Simulation summary

At the r²SCAN+rVV10 level, the etch step (*Si)2(*SiH)Si(OH) + HCl(g) → (*Si)2(*SiH)SiCl + H2O(g) (HCl replacing OH) on Si(100)-(2×1), with one OH and one H on each dimer, and every OH on the same side of the row (1.18 nm² cell) shows a bond distance of the new Si–Cl bond in the final state of 2.10 angstrom.